Formula, Case, Method, Remark, Energy change on moving the solute from an interstitial site in bulk Rh to the segregation site [eV]
C impurity at the Σ5 (310)[001] symmetric tilt grain boundary in face-centered cubic Rh, "most stable interstitial site, one solute atom per 0.91 nm²", r2SCAN, this method missed its lab check, -0.87
C at the Rh(111)/TaN(0001) coincidence interface with N-terminated WC-type TaN, "most stable interstitial site, one solute atom per 1.00 nm², matched at 16:13 surface cells, rotated by 13.9°, TaN strained by 1.5% and 1.5%", r2SCAN, "not checked against measurements; an idealized interface, with no sites tried inside the TaN", -0.16